* TiTaGe2 [Amm2], (010) surface, 6.0 Å film: DFT-PBEsol γ$_{surf}$ 1.8 J/m2
* VNbO$_{4}$ (110) surface [I4$_{1}$md, no. 109], thickness t = 7.0 Å: SevenNet-0 (machine-learned potential) γ$_{surf}$ 0.8 J/m2